First-principles data

| formula | space group | system | functional | remark | defect formation energy at mid-gap [eV] | ground-state defect charge for EF − EV = Eg/2 [e] |
|---|---|---|---|---|---|---|
| ferroelectric LiTaO3 | R3c | Al_{Li}, Δμi = 0 for all elements, relative to the elemental phases | r²SCAN with HSE06 band edges | not checked against measurements | -2.85 | 2 |
| rutile TiO2 | P42/mnm | As on Ti's site, with the pure elements as reservoirs | r²SCAN with HSE06 band edges | not checked against measurements | 5.84 | 1 |
| HfZrO4 | Cmmm | F_{O}, 4g site coordinated to 1 Hf and 2 Zr atoms, average bond length 2.10 Å, assuming pure elemental reservoirs | rev-vdW-DF2 with HSE06 band edges | not checked against measurements | -0.75 | 1 |
| zincblende GeSi | - | P_{i}, Δμi = 0 for all elements, relative to the elemental phases | r²SCAN with HSE06 band edges | a lower state may be missing; not checked against measurements | 3.55 | 0.00 |
| InN | - | Ni_{In}, Δμi = 0 for all elements, relative to the elemental phases | r²SCAN with HSE06 band edges | an unsure finite-size correction; not checked against measurements | 2.14 | 0.00 |
| rhombohedral BaTiO3 | - | Sr_{Ba}, Δμi = 0 for all elements, relative to the elemental phases | r²SCAN with HSE06 band edges | not checked against measurements | -0.11 | 0.00 |
| gamma-InSe | R3m | W_{i}, Δμi = 0 for all elements, relative to the elemental phases | rev-vdW-DF2 with HSE06 band edges | a lower state may be missing; not checked against measurements | 4.14 | 0.00 |
| MgAl2O4 spinel | Fd-3m | Cu_{Mg}, Δμi = 0 for all elements, relative to the elemental phases | rev-vdW-DF2 with HSE06 band edges | not checked against measurements | 5.28 | 0.00 |